neutral Hf atom interacting with a neutral Tl atom in vacuum, lowest electronic state found, classical scattering by the repulsive part of the potential, by centre-of-mass energy by scalar-relativistic PBE0 (remark: not checked against measurements) → diffusion cross-section Q⁽¹⁾ at E = 100 eV 5.82 Å², diffusion cross-section Q⁽¹⁾ at E = 300 eV 3.78 Å², diffusion cross-section Q⁽¹⁾ at E = 1000 eV 2.24 Å², diffusion cross-section Q⁽¹⁾ at E = 3000 eV 1.31 Å²